DFT results

| crystal | space group | functional | formation enthalpy [eV/atom] |
|---|---|---|---|
| AlZn | #166 | r2SCAN | 0.02 |